Ag monomer on Ag(100) by r²SCAN+rVV10 -> distance to the nearest Ag atom (at the easiest hop's saddle) 2.64 Å, height above the clean surface's outermost atom (at the easiest hop's saddle) 2.10 Å, Bader charge (at the easiest hop's saddle) 0.00 e, magnitude of its Hirshfeld spin moment (at the easiest hop's saddle) 0.00 μB
CH3 on Mo(110), 1.12 nm² cell by r²SCAN+rVV10//rev-vdW-DF2 -> mean adsorption energy per adsorbate (negative if bound) (0.9 per nm²) -2.65 eV, mean adsorption energy per adsorbate (negative if bound) (3.6 per nm²) -2.65 eV, mean adsorption energy per adsorbate (negative if bound) (5.3 per nm²) -2.57 eV, mean adsorption energy per adsorbate (negative if bound) (7.1 per nm²) -2.37 eV, mean adsorption energy per adsorbate (negative if bound) (8.9 per nm²) -2.19 eV, mean adsorption energy per adsorbate (negative if bound) (9.8 per nm²) -2.06 eV
CH3CHCH3 adsorbed on the Ni/Si-terminated NiSi(111) surface by rev-vdW-DF2 -> net Bader charge on the adsorbate -0.60 e, work function change on adsorption (one adsorbate per 1.16 nm²) -0.29 eV, highest harmonic wavenumber of the adsorbate 2990 cm-1
tungsten (W) [No. 223], F at an interstitial site (F_i), most stable site, F next to 5 W by DFT-r2SCAN (remark: rough, from a coarse k-mesh) -> relaxation volume 8.5 Å³